Simulation summary

Compound, Symmetry, System, Theory, Remark, Thermodynamic transition level ε(0/-1) relative to the valence band maximum under +2% biaxial strain in the (001) plane [eV]
hafnium zirconium oxide HfZrO4, Pc, "W–La complex (W_Hf–La_Hf), chemically ordered alloy, most stable configuration at every charge state", HSE06 hybrid DFT, the supercell may bias an open shell's anisotropy; its two charges lie on unlike sites or axes; it may have changed its form; not checked against measurements, 3.773